the study of adsorption in HSE06 (starting from r2SCAN's structures) gives the (001) surface of NaNdTiO4 [P4/nmm] an OH adsorption energy (HSE06) of 2.40 eV.